| crystal | space group | system | functional | remark | result | lab value |
|---|---|---|---|---|---|---|
| WMoSc2Mg2O8 | C2/m | uniaxial strain ∥ [010]: -1.5% | HSE06 | not the ground state | lattice parameter along the a axis 10.64 angstrom; lattice parameter b 6.218 angstrom; lattice parameter c 5.866 angstrom; D_calc 5.586 g/cc; mean distance to the closest neighbouring atom 2.010 angstrom; min. O–1NN distance 1.964 angstrom | - |
| Mg4GeSe5 | I4/m | +1.5% biaxial strain in the (001) plane | r²SCAN | - | lattice parameter along the a axis 8.853 angstrom; lattice parameter c 5.469 angstrom; D_calc 4.375 g/cc; mean distance to the closest neighbouring atom 2.735 angstrom; min. Se–1NN distance 2.735 angstrom; d_max from Se to its first coordination shell 2.845 angstrom | - |
| MnO2 | Pnnm | - | GGA-PBEsol | - | lattice parameter along the a axis 4.332 angstrom; lattice parameter b 4.417 angstrom; lattice parameter c 2.832 angstrom; D_calc 5.328 g/cc; mean distance to the closest neighbouring atom 1.867 angstrom | MnO2 (tetragonal, P42/mnm): density = 5.08 g/cm³ (298 K) |
| cubic perovskite NbSrO3 | - | - | r²SCAN | - | lattice parameter along the a axis 4.037 angstrom; D_calc 5.767 g/cc; mean distance to the closest neighbouring atom 2.186 angstrom; mean Sr–neighbor distance (12 nearest neighbors) 2.855 angstrom | a = 4.023 Å (cubic perovskite) |
| In3AlAs2Sb2 | Cmm2 | +0.5% uniaxial strain along [010] | HSE06 | - | lattice parameter along the a axis 8.773 angstrom; lattice parameter b 8.865 angstrom; lattice parameter c 6.212 angstrom; D_calc 5.257 g/cc; mean distance to the closest neighbouring atom 2.616 angstrom; min. As–1NN distance 2.518 angstrom | - |
| Hg2Ca | C2/m | - | GGA-PBEsol | - | lattice parameter along the a axis 9.796 angstrom; lattice parameter b 7.010 angstrom; lattice parameter c 4.898 angstrom; D_calc 10.05 g/cc; mean distance to the closest neighbouring atom 2.989 angstrom; mean Ca–neighbor distance (14 nearest neighbors) 3.354 angstrom | - |
| Sn2Ni2CuAg3 | Amm2 | - | r²SCAN | - | lattice parameter along the a axis 4.479 angstrom; lattice parameter b 5.859 angstrom; lattice parameter c 9.713 angstrom; D_calc 9.667 g/cc; mean distance to the closest neighbouring atom 2.714 angstrom | - |
| InCu2Ag3 | P-6m2 | - | r²SCAN | - | lattice parameter along the a axis 2.930 angstrom; lattice parameter c 13.24 angstrom; D_calc 9.541 g/cc; mean distance to the closest neighbouring atom 2.734 angstrom | - |
| Cd3ZnSr2Ge2Si2 | C2 | - | r²SCAN | - | lattice parameter along the a axis 6.413 angstrom; lattice parameter b 10.84 angstrom; lattice parameter c 6.417 angstrom; D_calc 5.802 g/cc; mean distance to the closest neighbouring atom 2.719 angstrom; angle between the a and c axes of the conventional cell 90.22 deg | - |
| TiIrPt2 | P4/mmm | - | r²SCAN | - | lattice parameter along the a axis 3.861 angstrom; lattice parameter c 3.953 angstrom; D_calc 17.76 g/cc; mean distance to the closest neighbouring atom 2.730 angstrom | - |
| Al2CaB2O7 | R32 | - | r²SCAN | - | lattice parameter along the a axis 4.810 angstrom; lattice parameter c 23.60 angstrom; D_calc 2.399 g/cc; mean distance to the closest neighbouring atom 1.535 angstrom | - |
| Sr2Ru4Ge2AsP | Amm2 | +2% biaxial strain in the (100) plane | r²SCAN | - | lattice parameter along the a axis 5.915 angstrom; lattice parameter b 6.077 angstrom; lattice parameter c 10.84 angstrom; D_calc 7.082 g/cc; mean distance to the closest neighbouring atom 2.547 angstrom; min. Ge–1NN distance 2.431 angstrom | - |